Calculated properties

| crystal | system | theory | remark | result |
|---|---|---|---|---|
| clean Si(001)-2×1 | band of the antisymmetric Si-H stretch of SiH3 bonded to Ge (2 modes per cell) at the reacting site after the step SiH4(g) → SiH3* + H* (at neighbouring atoms of two dimers in one row (bare Si and bare Ge)), 2.4 nm² cell | rev-vdW-DF2 | not checked against measurements; the product may have lower forms | IR intensity per cell with the field normal to the surface 10 km/mol |
| SiO2(101) (α-cristobalite) terminated by 2.4 OH and 2.4 trimethylsilyloxy groups per nm² | band of the rock of CH3 bonded to Si (mixed with the bend of OH bonded to Si; antisymmetric Si-C stretch of CH3 bonded to Si; the highest in wavenumber of 3 such; 14 modes per cell), 1.6 nm² cell | DFT-PBEsol | not checked against measurements; one of several forms of this termination; rough, from few k-points | sum of the two in-plane components of the infrared intensity per cell 1800 km/mol |